First-principles data

When Ba1 Ca2 Ge2 N6 Sr2 (C2/m) is calculated with r2SCAN with the gap of HSE06, with independent particles, the 193 nm k value of the film is 1.23 and the thin-film refractive index (n) at λ = 193 nm is 2.25.
We ran r2SCAN with the gap of HSE06, with independent particles on CaGdTiTaO7 (Imma) and found that its 193 nm k value of the film is 1.02 and its thin-film refractive index (n) at λ = 193 nm is 2.30.
We ran r2SCAN, with independent particles on rhenium triboride (P-3m1) and found that its 193 nm k value of the film is 2.12 and its thin-film refractive index (n) at λ = 193 nm is 2.65.
When ordered In0.8Ga0.2N (Pna21) is calculated with r2SCAN+rVV10 with the gap of HSE06, with independent particles, the 193 nm k value of the film is 1.22 and the thin-film refractive index (n) at λ = 193 nm is 2.27.
We ran r2SCAN, with independent particles on Ba1 Os2 Si2 (I4/mmm) and found that its 193 nm k value of the film is 1.73, its thin-film refractive index (n) at λ = 193 nm is 1.92 and its thickness for OD 3 at 193 nm is 61 nm.
When Ag6 Bi1 Sn1 (Pmm2) is calculated with r2SCAN, with independent particles, the 193 nm k value of the film is 1.44 and the thin-film refractive index (n) at λ = 193 nm is 0.98.
When Br4 Cl2 Ge1 Hf1 (Cm) is calculated with r2SCAN with the gap of HSE06, with independent particles, the 193 nm k value of the film is 1.23 and the thin-film refractive index (n) at λ = 193 nm is 1.83.
When tetragonal strontium nickel tungstate is calculated with r2SCAN+U with the gap of HSE06, with independent particles, the 193 nm k value of the film is 1.55 and the thin-film refractive index (n) at λ = 193 nm is 1.66.
We ran r2SCAN, with independent particles on Al3 Mn1 Ni4 (Im-3m) and found that its 193 nm k value of the film is 1.95, its thin-film refractive index (n) at λ = 193 nm is 1.79 and its thickness for OD 3 at 193 nm is 55 nm.
We ran r2SCAN with the gap of HSE06, with independent particles on Mg2 N2 Sr1 (Pnma) and found that its 193 nm k value of the film is 1.52 and its thin-film refractive index (n) at λ = 193 nm is 2.12.
When H5 Ho1 Ni1 Sr1 (P21/m) is calculated with r2SCAN with the gap of HSE06, with independent particles, the 193 nm k value of the film is 1.23 and the thin-film refractive index (n) at λ = 193 nm is 2.21.
When Al2 Ba2 Nb1 O12 Sr2 Ta1 (Pmmm) is calculated with r2SCAN with the gap of HSE06, with independent particles, the 193 nm k value of the film is 1.11 and the thin-film refractive index (n) at λ = 193 nm is 2.33.
When Y2Ir3Ge5 (P4mm) is calculated with r2SCAN, with independent particles, the 193 nm k value of the film is 2.20, the thin-film refractive index (n) at λ = 193 nm is 1.78 and the thickness for OD 3 at 193 nm is 49 nm.
When Ru2GaGe (Fm-3m) is calculated with r2SCAN+rVV10, with independent particles, the 193 nm k value of the film is 1.72, the thin-film refractive index (n) at λ = 193 nm is 2.77 and the thickness for OD 3 at 193 nm is 59 nm.
When HgIn4P5 (I-4) is calculated with r2SCAN+rVV10, with independent particles, the 193 nm k value of the film is 2.47, the thin-film refractive index (n) at λ = 193 nm is 1.50 and the thickness for OD 3 at 193 nm is 44 nm.
We ran r2SCAN with the gap of HSE06, with independent particles on Cl6 Ga3 In3 Se5 Te1 (P1) and found that its 193 nm k value of the film is 1.17 and its thin-film refractive index (n) at λ = 193 nm is 2.27.
We ran r2SCAN with the gap of HSE06, with independent particles on F2 Na2 S2 Sn1 (R-3m) and found that its 193 nm k value of the film is 1.44 and its thin-film refractive index (n) at λ = 193 nm is 2.43.
When Ac2 H1 O2 P1 (Imm2) is calculated with r2SCAN+D4 with the gap of HSE06, with independent particles, the 193 nm k value of the film is 1.71 and the thin-film refractive index (n) at λ = 193 nm is 1.78.
We ran r2SCAN+U with the gap of HSE06, with independent particles on zircon-type LuVO4 (I41/amd) and found that its 193 nm k value of the film is 0.68 and its thin-film refractive index (n) at λ = 193 nm is 2.34.
We ran r2SCAN with the gap of HSE06, with independent particles on As2 Cl2 Zn1 (R-3m) and found that its 193 nm k value of the film is 1.39 and its thin-film refractive index (n) at λ = 193 nm is 2.10.
When ordered Ga0.25Al0.75N (Cm) is calculated with r2SCAN with the gap of HSE06, with independent particles, the 193 nm k value of the film is 0.22 and the thin-film refractive index (n) at λ = 193 nm is 2.58.
When Os4GaGe3 (R3) is calculated with r2SCAN+rVV10, with independent particles, the 193 nm k value of the film is 2.48, the thin-film refractive index (n) at λ = 193 nm is 3.13 and the thickness for OD 3 at 193 nm is 40 nm.
We ran r2SCAN+U with the gap of HSE06, with independent particles on Cr1 O8 Ti2 V2 (Pc) and found that its 193 nm k value of the film is 1.09 and its thin-film refractive index (n) at λ = 193 nm is 2.20.
When Al1 Ga2 Hf1 Ir2 Ru2 (R3m) is calculated with r2SCAN+rVV10, with independent particles, the 193 nm k value of the film is 2.27, the thin-film refractive index (n) at λ = 193 nm is 2.23 and the thickness for OD 3 at 193 nm is 46 nm.